{"compound": "Ba3Mn5O8", "space_group": "P1", "method": "r2SCAN+U", "theoretical least direct gap [eV]": 1.83}
{"compound": "Rb2Cu3V2S8", "space_group": "C2", "method": "r2SCAN", "net magnetic moment [μB per atom]": 0.00}
{"compound": "Cs2Pt4Cd3", "space_group": "Ibam", "method": "r2SCAN", "density [g/cm³]": 9.29, "energy above competing phases [meV/atom]": 300, "cohesive energy [eV/atom]": 3.06, "states at Fermi level [per eV per atom]": 0.25}
{"compound": "ReIr", "space_group": "P4/mmm", "method": "r2SCAN", "density [g/cm³]": 21.89, "cohesive energy [eV/atom]": 7.49, "states at Fermi level [per eV per atom]": 0.904}
{"compound": "Ac2S3", "space_group": "Ia-3", "system": "nonmagnetic calculation", "method": "HSE06", "theoretical band gap [eV]": 3.82}
{"compound": "LuVO3 perovskite", "method": "r2SCAN+U", "formation energy [eV per atom]": -3.25}
{"compound": "VAu3", "space_group": "Pm-3m", "method": "r2SCAN", "net magnetic moment [μB per atom]": 0.00}
{"compound": "CaNi(CN)2", "space_group": "P21/m", "method": "r2SCAN+rVV10", "formation energy [eV per atom]": -0.40}
{"compound": "Ba2YbWO6", "space_group": "Fm-3m", "method": "r2SCAN", "shear modulus [GPa]": 80, "Young's modulus [GPa]": 202}
{"compound": "Ca2HfO4", "space_group": "Pbam", "method": "HSE06", "theoretical least direct gap [eV]": 5.47}
{"compound": "Lu2Co15Zn2", "space_group": "R-3m", "method": "r2SCAN", "largest atomic moment [μB]": 1.87, "magnetisation [T]": 1.19, "size of the spin polarisation at Fermi level [%]": 59, "lead of parallel spins over the best other order [meV per magnetic atom]": 134}
{"compound": "TaZn3", "space_group": "Pm-3m", "system": "compare: unasked", "method": "PBE", "volume in PBE [Å³ per atom]": 15.13, "formation energy in PBE [eV per atom]": -0.067}